CH₃OH adsorbed on the Mo(110) surface with 2.3 preadsorbed acetylacetonate ligands per nm², 1.75 nm² cell, acac: acetylacetonate
functional: r2SCAN+rVV10//rev-vdW-DF2
remark: the same calculation in rev-vdW-DF2 missed its lab check on clean surfaces; the layer has a lower arrangement that the search missed
E_ads (negative if bound): -1.10 eV

CoCp2 adsorbed on bare In0.5Ga0.5As(110), coverage 0.69 per nm², intact
functional: ωB97M-V//r2SCAN+rVV10
remark: the same calculation in r2SCAN+rVV10 missed its lab check; the alloy is an ordered stand-in
adsorption energy E_ads (negative = exothermic): -0.97 eV

SiH₂Cl₂ on Si-terminated Mo₃Si(110) with 3.7 preadsorbed PF₃ per nm², 1.35 nm² surface supercell
functional: rev-vdW-DF2
remark: this method missed its lab check on clean surfaces; the layer rearranges into a higher form than its reference, and a lower one may exist; an adsorbed state may be short-lived
E_ads (negative if bound): -0.74 eV
change in adsorption energy relative to the clean surface (positive = weaker binding): 0.82 eV

NiCp2 adsorbed on bare monoclinic HfO2(-111), non-dissociative adsorption, θ = 0.76 nm⁻²
functional: HSE06-D3//r2SCAN+rVV10
remark: not checked against measurements
adsorption energy E_ads (negative = exothermic): -1.12 eV

atomic Cl adsorbed on Si-terminated MnP-type RhSi(011) (axes b < a < c) precovered with 7.6 Cl per nm², 1.58 nm² surface supercell
functional: r2SCAN+rVV10//rev-vdW-DF2
remark: the same calculation in rev-vdW-DF2 missed its lab check on clean surfaces
E_ads (negative if bound): -2.64 eV
change in adsorption energy relative to the clean surface (positive = weaker binding): 1.09 eV

W(CO)₆ on the unpassivated (101̄0) face of wurtzite ZnO, non-dissociative adsorption, θ = 0.75 nm⁻²
functional: HSE06-D3//r2SCAN+rVV10
remark: not checked against measurements
adsorption energy E_ads (negative = exothermic): -1.56 eV

HCN* on Al-terminated Ni₂Al₃(101̄1)
functional: RPBE//rev-vdW-DF2
remark: the same calculation in rev-vdW-DF2 missed its lab check
E_ads (negative if bound): -1.73 eV
ΔE_form with CH₄, NH₃ and H₂ gases as the energy reference: 1.47 eV

SiH4 adsorbed on Si-terminated NiSi2(111) precovered with 7.8 CO per nm², 1.15 nm² cell
functional: RPBE//rev-vdW-DF2
remark: the same calculation in rev-vdW-DF2 missed its lab check on clean surfaces; the surface itself rearranges; the layer rearranges into a lower form than its reference; an adsorbed state may be short-lived; the layer has a lower arrangement that the search missed; the layer is metastable
E_ads (negative if bound): 0.37 eV
change in adsorption energy relative to the clean surface (positive = weaker binding): 0.27 eV

Rh(CH₂CHCH₂)(CO)₂ on Rh(211) with 7.5 preadsorbed NH per nm², 1.07 nm² surface supercell
functional: rev-vdW-DF2
remark: this method missed its lab check on clean surfaces; the layer rearranges into a higher form than its reference, and a lower one may exist
E_ads (negative if bound): -2.20 eV
change in adsorption energy relative to the clean surface (positive = weaker binding): 2.09 eV

(CH3)3CNH2 adsorbed on Ru(0001) precovered with 1.9 chd per nm², 1.59 nm² cell, chd: 1,3-cyclohexadiene
functional: RPBE//rev-vdW-DF2
remark: the same calculation in rev-vdW-DF2 missed its lab check on clean surfaces
E_ads (negative if bound): 0.20 eV

PtF6 adsorbed on Si-terminated PtSi(011) (axes b < a < c) precovered with 3.8 N(CH3)2 per nm², 1.58 nm² surface supercell
functional: RPBE//rev-vdW-DF2
remark: the same calculation in rev-vdW-DF2 missed its lab check on clean surfaces; includes a transfer of charge that depends on the cell, and is probably overstated; an adsorbed state may be short-lived; only a state on top of the layer, and a chemisorbed one may have been missed
E_ads (negative if bound): -2.57 eV

acetic acid adsorbed on GaN(0001), with three F for every four top Ga atoms, non-dissociative adsorption, θ = 0.95 nm⁻²
functional: HSE06-D3//r2SCAN+rVV10
remark: not checked against measurements; the slab has an unscreened polarization field; a bond of the surface opens
adsorption energy E_ads (negative = exothermic): -2.27 eV

SiMe3Cl adsorbed on bare Cu(110), coverage 0.93 per nm², intact
functional: r2SCAN+rVV10
remark: this method missed its lab check
adsorption energy E_ads (negative = exothermic): -0.74 eV

MoCl₄ adsorbed on (112)-oriented, Si-terminated tetragonal MoSi₂ after prior adsorption of 8.1 Cl atoms/nm², 1.24 nm² surface supercell
functional: r2SCAN+rVV10//rev-vdW-DF2
remark: the same calculation in rev-vdW-DF2 missed its lab check on clean surfaces; the surface itself rearranges; the layer has a lower arrangement that the search missed; may include a further rebuilding of the surface
E_ads (negative if bound): -0.42 eV

AlEt3 adsorbed on θ-TaN(0001), with a full layer of NH in the places of the next N, non-dissociative adsorption, θ = 1.12 nm⁻²
functional: rev-vdW-DF2
remark: not checked against measurements; an idealized termination; counts from the monomer, though the vapour can be largely dimers
adsorption energy E_ads (negative = exothermic): -0.80 eV

atomic Cl adsorbed on Al-terminated D023-ZrAl3(110)
functional: RPBE//rev-vdW-DF2
remark: the same calculation in rev-vdW-DF2 missed its lab check
E_ads (negative if bound): -3.73 eV
formation energy ΔE_f with respect to gaseous HCl and H₂: -1.52 eV